Computed values

Q: What does PET-MAD-S 1.6 (machine-learned potential) give for MgSe4SiTl2 in I-42m?
A: The lowest optical phonon at the zone centre (negative if imaginary) is 12.00 cm⁻¹.